Calculated properties

ωB97M-V//ωB97X-D3(BJ) predicts that gaseous SeOF3 (name: trifluorooxoselenium) has a weight of F-centered 2p orbitals in the vertical-ionization hole orbital of 41 % and a weight of O-centered 2p orbitals in the vertical-ionization hole orbital of 21 %.